{"formula": "Ba3Al3SiGe2H3", "sg": "R3", "xc": "HSE06", "remark": "doubtful: it includes the strain energy of another functional's geometry", "mixing energy relative to BaAlGeH and BaAlSiH in the P3m1 structure [meV/atom]": -0.157}